Simulation summary

film of bcc Ra(110) on rhombohedral As(0001) / r²SCAN+rVV10 / ideal work of separation: 0.95 J/m² / shortest interatomic distance across the interface: 3.25 Å / work function difference (Ra minus As): -2.06 eV
R-3c NaNO3(0001) on C2/c ZnSiO3(100) / r²SCAN+rVV10 / ideal work of separation: 0.62 J/m² / shortest interatomic distance across the interface: 2.04 Å
Mo(110) on Sr-ended SrVO3(001) (cubic perovskite structure) / r²SCAN+rVV10 (remark: the interface didn't stay intact) / ideal work of separation: 1.31 J/m² / interfacial work of adhesion (bounded above by 2γ of the metal): 1.31 J/m² / Young contact angle θY: 128 ° / interface distance d_int: 1.77 Å
film of cubic ZrN(100) on wurtz-stannite Cu2HgSiSe4(010) / r²SCAN+rVV10 (remark: this method failed a lab check: work of separation) / ideal work of separation: 1.17 J/m²